Computed values

SiH3SiH2* on N(CH3)2-precovered Mo(110), 4.5 N(CH3)2 nm⁻², 1.12 nm² cell by rev-vdW-DF2 (remark: the layer rearranges into a higher form than its reference, and a lower one may exist; an adsorbed state may be short-lived) => d_min(Si–Mo), adsorbate Si to surface Mo 2.51 angstrom, d_min(H–Mo), adsorbate H to surface Mo 1.84 angstrom, max. Si-H bond length (adsorbate) 1.72 angstrom, d_Si–Si of the adsorbed species 2.38 angstrom